* Sc₂TiZnN [#123]: LDA (VWN) density of states within about 0.4 eV of the Fermi energy 0.636 states/eV per atom
* LuSbS₄ [#15]: PBEsol (remark: doubtful: it relaxed to a cell whose proportions differ from the given one's by over 8%) density of states within about 0.4 eV of the Fermi energy 0.254 states/eV per atom, modulus of rigidity (Hill average) 20.18 GPa, E_Hill 55.63 GPa, VRH Poisson's ratio 0.378, aggregate compressional wave velocity VP 4.354 km s⁻¹, vt (polycrystal) 1.927 km s⁻¹
* YHgGa2Al [F222]: HSE12 density of states within about 0.4 eV of the Fermi energy 0.302 states/eV per atom
* 9R-barium ruthenium trioxide, -3.6% uniaxial strain along [11-20]: HSE06 (remark: doubtful: the average over energy may be far from the value at the Fermi level itself, and can even change the other way) density of states within about 0.4 eV of the Fermi energy 0.357 states/eV per atom
* In₃B₄P₄As₃ [#160]: optB86b-vdW density of states within about 0.4 eV of the Fermi energy 0.192 states/eV per atom
* Sr₂IrPtN₂ [#47]: MS-B86bl density of states within about 0.4 eV of the Fermi energy 0.298 states/eV per atom
* Ba₄PtP [#10]: r2SCAN density of states within about 0.4 eV of the Fermi energy 0.652 states/eV per atom
* IrGa₂ [#71]: LDA (VWN) density of states within about 0.4 eV of the Fermi energy 0.416 states/eV per atom